We ran DFT-LDA on Sn3S5Se (space group R3) and found that its ΔEf is -0.5 eV per atom. When CsCuTe (space group P63/mmc, no. 194) is calculated with PET-OMat-S+D3(BJ) (machine-learned potential), the ΔEf is -0.5 eV per atom. We ran r2SCAN meta-GGA on B2ClBr5 (space group Pm, no. 6) (remark: doubtful: it includes the strain energy of another functional's geometry) and found that its ΔEf is -0.8 eV per atom. When Ti3InN (space group Pm-3m, no. 221) is calculated with vdW-DF-cx, the ΔEf is -1.1 eV per atom. When WMo5Al2 (space group P-4m2, no. 115) is calculated with SOGGA11, the ΔEf is -0.2 eV per atom. We ran PET-OMat-S (machine-learned potential) on Ba2Ir2Zn (space group Immm) and found that its ΔEf is -0.2 eV per atom. When CsKPH (space group P3m1, no. 156) is calculated with MACE-MPA-0 (machine-learned potential), the ΔEf is -0.3 eV per atom. We ran r2SCAN meta-GGA on Ag4SiGeSe5S (space group Cm, no. 8) and found that its ΔEf is -0.3 eV per atom. We ran AM05 on BeZnGe2P2As2 (space group P1) (remark: doubtful: it includes the strain energy of another functional's geometry) and found that its ΔEf is -0.2 eV per atom. When MoAl4 (space group R-3m, no. 166) is calculated with MACE-MPA-0 (machine-learned potential), the ΔEf is 0.0 eV per atom. We ran HSE06 hybrid DFT on Ge2As2O (space group Cmc21, no. 36) (remark: doubtful: two programs disagree under PBEsol) and found that its ΔEf is -0.4 eV per atom. We ran optB88-vdW on CaSr3S4 (space group Cmmm, no. 65) and found that its ΔEf is -2.4 eV per atom.